HISS predicts that an N dangling bond (backed by two Si) near the interface of Si3N4 on the polar faces of GaN (2.4 Å into the amorphous Si3N4 from interface 2, the N face, (000-1), of GaN against Si3N4, total charge +1, reaction: N-H + H on an anion → bare N + H2) (remark: one path at one site in one model; HSE06 and r2SCAN have different tops; not checked against measurements) has a transition state energy (E_TS) with respect to the isolated neutral DB, gaseous H2 and a hole at the GaN valence band edge of -0.62 eV.